| formula | space group | system | method | remark | result | measured |
|---|---|---|---|---|---|---|
| Al2AsSb | P-4m2, tetragonal | - | DFT-LDA | - | hole mass (harmonic mean over directions) 0.174 m_e | - |
| YScIn2N4 | I-4m2, tetragonal | - | DFT (PBEsol) | doubtful | hole mass (harmonic mean over directions) 0.798 m_e | - |
| NaLi3O2 | Pn-3m, cubic | - | DFT (PBEsol) | doubtful | hole mass (harmonic mean over directions) 1.504 m_e | - |
| Al2NP | Pmc21, orthorhombic | - | WC | - | hole mass (harmonic mean over directions) 0.442 m_e | - |
| Al3P2As | I-4m2, tetragonal | - | DFT (PBEsol) | - | hole mass (harmonic mean over directions) 0.306 m_e; shear modulus (Hill average) 43.58 GPa; Young's modulus (Hill average) 111.0 GPa; elastic constant C11 149.0 GPa; elastic constant C12 34.83 GPa | - |
| SnSiO4 | I-4 | - | DFT (PBEsol) | doubtful | hole mass (harmonic mean over directions) 4.487 m_e | - |
| zinc-blende CdTe | F-43m | - | PW91 | - | hole mass (harmonic mean over directions) 0.147 m_e | hole mass = 0.63 m_e (zincblende, 300 K) |
| w-BN | P63mc | at 10 GPa | GFN1-xTB (tight binding) | - | hole mass (harmonic mean over directions) 0.973 m_e | - |